[BEEF-vdW] Al4NP3 (R3m), (11-20) surface, 3.7 Å film (remark: doubtful: it includes the strain energy of another functional's geometry): surface energy σ = 0.5 J m-2
[sX-LDA] Sr3As2 (010) surface (Immm), 6.0 Å slab (remark: doubtful: it includes the strain energy of another functional's geometry): surface energy σ = 0.4 J m-2
[DFT-PBEsol] ScW (P4/nmm), (110) surface, 9.1 Å film: surface energy σ = 1.9 J m-2
[DFT-r2SCAN] Mg3La4Sc (110) surface (P4/mmm), 13.7 Å slab: surface energy σ = 0.9 J m-2